DFT results

With PBE, we obtain for Ir3 Si5 Y2 (Ibam) a density ρ of 8.88 g/cm3, an energy relative to the most stable decomposition products of -37 meV per atom, a cohesion energy of 6.30 eV atom⁻¹ and a N(E_F) of 0.37 per eV per atom.

With HSE06, we obtain for Li1 Lu1 Te2 (P-421m) a computed minimum vertical gap between the valence and conduction bands of 1.61 eV.

Calculations on GeO2 (I-43m) with PBE yield a density ρ of 2.80 g/cm3 and a cohesion energy of 4.90 eV atom⁻¹. Experiment gives GeO2 (phase not stated) a density of 4.228 g/cm³ (given as specific gravity) and a cohesive energy of 340.9 kcal/mol (atomization energy per formula unit).

Calculations on Cs5 Gd1 S4 (P-421c) with PBE yield a computed E_g of 2.20 eV.

Calculations on H5 V2 Zr1 (I41/amd) with r2SCAN yield an atomic volume of 7.7 A^3/atom.

Calculations on Na1 Pb1 Sb1 Te3 (Pmn21) with HSE06 yield a computed E_g of 0.89 eV.

Calculations on AlSeI (Pmn21) with r²SCAN+rVV10 yield a formation energy per atom of -0.89 eV atom⁻¹.

With PBE, we obtain for Ga1 Pt1 Zr1 (Pnma) a magnetic moment of 0.00 Bohr magnetons per atom.